r2SCAN run on Co2MoGa (space group P4/mmm) finished: rigidity modulus = 104 GPa, E-modulus = 260 GPa, negative ratio of transverse to axial strain = 0.25, density = 9.41 g/cm^3, hydrostatic bulk modulus = 171 GPa, elastic anisotropy (universal index) = 1.0
r2SCAN run on MnTiC (space group P-62m) finished: rigidity modulus = 213 GPa, E-modulus = 516 GPa, negative ratio of transverse to axial strain = 0.21, density = 6.64 g/cm^3, hydrostatic bulk modulus = 299 GPa, elastic anisotropy (universal index) = 0.02
r2SCAN+rVV10 run on IrAuTe2 (space group R-3m) finished: rigidity modulus = 24.1 GPa, E-modulus = 66.4 GPa, negative ratio of transverse to axial strain = 0.38, density = 9.99 g/cm^3, hydrostatic bulk modulus = 86.5 GPa, elastic anisotropy (universal index) = 6.0
r2SCAN+rVV10 run on GaInHgTe4 (space group I-4) finished: rigidity modulus = 17.3 GPa, E-modulus = 44.0 GPa, negative ratio of transverse to axial strain = 0.27, density = 6.39 g/cm^3, hydrostatic bulk modulus = 31.8 GPa, elastic anisotropy (universal index) = 0.86
r2SCAN run on Al2FeMn (space group I4/mmm) finished: rigidity modulus = 70.6 GPa, E-modulus = 177 GPa, negative ratio of transverse to axial strain = 0.25, density = 5.11 g/cm^3, hydrostatic bulk modulus = 119 GPa, elastic anisotropy (universal index) = 2.9
r2SCAN run on Ir2CoLa8 (space group C2/m) finished: rigidity modulus = 15.1 GPa, E-modulus = 40.3 GPa, negative ratio of transverse to axial strain = 0.33, density = 7.15 g/cm^3, hydrostatic bulk modulus = 39.8 GPa, elastic anisotropy (universal index) = 0.44
r2SCAN run on MnCo3Ga2 (space group P-3m1) finished: rigidity modulus = 84.5 GPa, E-modulus = 219 GPa, negative ratio of transverse to axial strain = 0.29, density = 8.85 g/cm^3, hydrostatic bulk modulus = 175 GPa, elastic anisotropy (universal index) = 2.2
r2SCAN run on GaPd4Y5 (space group P4/mmm) finished: rigidity modulus = 34.5 GPa, E-modulus = 91.8 GPa, negative ratio of transverse to axial strain = 0.33, density = 7.19 g/cm^3, hydrostatic bulk modulus = 90.5 GPa, elastic anisotropy (universal index) = 0.02
r2SCAN run on CuBa2PO (space group P21/m) finished: rigidity modulus = 28.5 GPa, E-modulus = 72.8 GPa, negative ratio of transverse to axial strain = 0.28, density = 5.40 g/cm^3, hydrostatic bulk modulus = 53.3 GPa, elastic anisotropy (universal index) = 0.46
r2SCAN+rVV10 run on RbTmS2 (space group R-3m) finished: rigidity modulus = 32.4 GPa, E-modulus = 80.3 GPa, negative ratio of transverse to axial strain = 0.24, density = 5.08 g/cm^3, hydrostatic bulk modulus = 51.4 GPa, elastic anisotropy (universal index) = 0.59
r2SCAN run on SrNiP (space group P213) finished: rigidity modulus = 37.5 GPa, E-modulus = 97.9 GPa, negative ratio of transverse to axial strain = 0.31, density = 5.04 g/cm^3, hydrostatic bulk modulus = 83.7 GPa, elastic anisotropy (universal index) = 0.51
r2SCAN+rVV10 run on BaSbSe2F (space group P-1) finished: rigidity modulus = 14.8 GPa, E-modulus = 37.5 GPa, negative ratio of transverse to axial strain = 0.27, density = 5.35 g/cm^3, hydrostatic bulk modulus = 25.5 GPa, elastic anisotropy (universal index) = 1.0
r2SCAN+U run on Fe2AlO4 (space group P4122) finished: rigidity modulus = 74.2 GPa, E-modulus = 197 GPa, negative ratio of transverse to axial strain = 0.33, density = 4.67 g/cm^3, hydrostatic bulk modulus = 189 GPa, elastic anisotropy (universal index) = 1.2
r2SCAN run on Sn3InRh4Sr2 (space group P-4m2) finished: rigidity modulus = 29.5 GPa, E-modulus = 80.5 GPa, negative ratio of transverse to axial strain = 0.36, density = 7.92 g/cm^3, hydrostatic bulk modulus = 98.0 GPa, elastic anisotropy (universal index) = 0.28
r2SCAN run on Ga2CuTa (space group P4/mmm) finished: rigidity modulus = 85.5 GPa, E-modulus = 218 GPa, negative ratio of transverse to axial strain = 0.27, density = 10.9 g/cm^3, hydrostatic bulk modulus = 160 GPa, elastic anisotropy (universal index) = 0.05
r2SCAN run on Zn2Au5 (space group C2/c) finished: rigidity modulus = 21.2 GPa, E-modulus = 60.2 GPa, negative ratio of transverse to axial strain = 0.42, density = 15.9 g/cm^3, hydrostatic bulk modulus = 127 GPa, elastic anisotropy (universal index) = 1.6